Computed values

amorphous SiO2 of low density, one HCl molecule, at one cell's bottleneck, in a ring of 8 Si and 8 O atoms, centred 2.79 Å from the nearest atom of the undisturbed glass, closest contact H to O 1.77 Å, at the transition state by r²SCAN+rVV10 (remark: the glass is a bond-switching model; the top is approximate, as no saddle converged) -> harmonic wavenumber of the guest with the glass held still (highest mode) 2710 cm-1, harmonic wavenumber of the guest with the glass held still (2nd highest mode) 500 cm-1, harmonic wavenumber of the guest with the glass held still (3rd highest mode) 380 cm-1, harmonic wavenumber of the guest with the glass held still (4th highest mode) 180 cm-1, harmonic wavenumber of the guest with the glass held still (5th highest mode) 90 cm-1
Si30C10O55H30 supercell representing OSG (SiCOH) with 1 terminal methyl per 3 Si, one CH4 molecule, most favorable site in one cell, center to nearest glass atom 2.52 Å before insertion, shortest contact after insertion 2.38 Å for H–H, no thermal motion by r²SCAN+rVV10 (remark: the glass is a bond-switching model) -> harmonic wavenumber of the guest with the glass held still (7th highest mode) 1320 cm-1, harmonic wavenumber of the guest with the glass held still (8th highest mode) 1310 cm-1, harmonic wavenumber of the guest with the glass held still (9th highest mode) 1310 cm-1, harmonic wavenumber of the guest with the glass held still (10th highest mode) 200 cm-1, harmonic wavenumber of the guest with the glass held still (11th highest mode) 170 cm-1, harmonic wavenumber of the guest with the glass held still (12th highest mode) 130 cm-1
methyl-terminated OSG (SiCOH) with Me/Si ≈ 0.67 (Si27C18O45H54 cell), one N2 molecule, guest stationary in the most stable position of one cell, its centre 3.12 Å from the nearest atom of the empty glass, nearest guest–host pair N–H at 2.66 Å by r²SCAN+rVV10 (remark: the glass is a bond-switching model) -> harmonic wavenumber of the guest with the glass held still (highest mode) 2500 cm-1, harmonic wavenumber of the guest with the glass held still (2nd highest mode) 110 cm-1, harmonic wavenumber of the guest with the glass held still (3rd highest mode) 90 cm-1, harmonic wavenumber of the guest with the glass held still (4th highest mode) 80 cm-1, harmonic wavenumber of the guest with the glass held still (5th highest mode) 70 cm-1, harmonic wavenumber of the guest with the glass held still (6th highest mode) 50 cm-1